Calculated properties

crystal  space group  method  Im ε_inter at ħω = 0.5 eV  Im ε_inter at ħω = 0.75 eV  Im ε_inter at ħω = 1 eV  Im ε_inter at ħω = 1.25 eV  Im ε_inter at ħω = 1.5 eV  Im ε_inter at ħω = 2 eV
Sc3NiPd2Al3  P-62m  DFT-r2SCAN  40  30  29  25  18  18